A surface W atom (bonded to 10 W, and to Br of the adsorbate; level with the adsorbate-free surface's top heavy atom; one of 4 alike) beside reacted TiBr4 (split into Br2Ti (on W) and 2 × Br (on W)) on clean (110) surface of tungsten (0.88 nm⁻² coverage) was studied in r²SCAN on r²SCAN+rVV10 geometries (remark: other products may be lower), where its Bader effective charge of tungsten in the ground state equals 0.08 e and its Bader atomic charge q(W) in the core-hole final state, hole charge counted equals -0.49 e.

A W atom (in F5W; bonded to 5 F, and to O of the surface) of the adsorbed product of the step O-H* + WF6 → O-WF5* + HF on hydroxylated wurtzite ZnO(10$\bar{1}$0) bearing terminal OH, bridging OH and H$_{2}$O at 3.0, 3.0 and 3.0 per nm² respectively (0.75 nm⁻² coverage) was studied in r²SCAN on r²SCAN+rVV10 geometries (remark: the product may have lower forms), where its Bader effective charge of tungsten in the ground state equals 3.31 e.

Within r2SCAN, Nb on W's site next to a vacancy of W in 2H-WS2 in P63/mmc (2H polytype, at the measured lattice, charge -1, atom: W with 6 S at 2.39 to 2.40 Å, 3.2 Å from the defect) is found to have a ground-state partial charge on tungsten from Bader analysis of 1.34 e and a W Bader charge variation ΔQ with respect to the perfect lattice of -0.02 e.

Within r2SCAN, a nearest-neighbor W$_{\mathrm{Hf}}$–Lu$_{\mathrm{Hf}}$ pair in monoclinic hafnium oxide in P2$_{1}$/c (charge +1, atom: W with 7 O at 1.86 to 2.21 Å, part of the defect) is found to have a ground-state partial charge on tungsten from Bader analysis of 3.06 e.